Calculated properties

Crystal & Space group & System & Functional & Remark & Result \\
\hline
wurtzite GaN & P63mc & Fe on Ga's site next to Zn on Ga's site, in its lowest form at each charge & r2SCAN & not checked against measurements & relaxation volume in charge state 0 1.1 Å³; biaxial strain coefficient of the formation energy, (001) plane, tensile strain positive, charge state q = 0 9 meV/%; rate of change of the formation energy with uniaxial-stress tensile strain along [100], q = 0, lowest value over orientations -18 meV/%; strain derivative of the defect formation energy for uniaxial stress along [100] (tensile strain positive), charge state 0, maximum over defect orientations 40 meV/% \\
(001) surface of monoclinic ZrO$_{2}$, hydroxylated with 7.5 bridging OH per nm² & - & reaction O-H* + O-Ta(NMe2)4* → (O)2Ta(NMe2)3* + HNMe2 (later ligand exchange; following O-H* + Ta(NMe2)5 → O-Ta(NMe2)4* + HNMe2; the grafted Ta is bonded to two O of the surface), 1.07 nm² supercell & HSE06-D3(BJ)//r2SCAN+rVV10 & not checked against measurements & reaction energy to the infinitely separated products, at the most favorable site found 0.65 eV; reaction energy with the products still adsorbed -0.45 eV \\
gas-phase protolysis Pt(CH3)2CpI + HI → Pt(CH3)CpI2 + CH4 & - & - & r2SCAN-D4//ωB97X-D3(BJ) & the same calculation in ωB97M-V missed its lab check on activation energies & H(TS) − ΣH(isolated starting reactants) at 298 K for step 2 of 2 on the singlet path 82.0 kJ/mol \\
glassy Na$_{2}$Si$_{2}$O$_{5}$ & - & reaction Na-O + NH3 → Na-NH2 + H-O of one molecule with one Na-O bond, d(Na–O) = 2.2 Å, site selected for a low-lying TS and product, Na attacked (3 O neighbours), O leaving (1 Si + 2 Na, at 87° and 145° to the bond) & r2SCAN on r2SCAN+rVV10 geometries & barely checked against measurements; a learned potential made the glass; other bonds change too; probably about 0.2 eV too low, to judge by coupled cluster on molecules; the search is unsure in glasses with a metal & E$_{a}$ (from the molecule's lowest state next to the bond) 0.99 eV \\